crystal & case & theory & remark & pre-reactive complex energy relative to the separated reactants (free molecule and empty glass) [eV] \\
\hline
normal-density amorphous SiO$_2$ generated by bond switching & reaction Si-O + HCl → Si-Cl + H-O of one molecule with one Si-O bond, scission of a representative 1.62 Å bond, with 4 O around the attacked silicon and 2 Si subtending 156° at the leaving oxygen & PBE0-D3(BJ) on r2SCAN+rVV10 geometries & not checked against measurements; the glass is a bond-switching model & -0.41 \\
amorphous ZnSnO3 & reaction Sn-O + HF → Sn-F + H-O of one molecule with one Sn-O bond, at one 2.05 Å bond picked for a low transition state, with the attacked Sn bonded to 6 O, and the leaving O to 3 Sn at angles of 109° and 144° to the bond & r2SCAN+rVV10 & not checked against measurements; a learned potential made the glass; the search is unsure in glasses with a metal; the energy may include a settling of the glass & -0.37 \\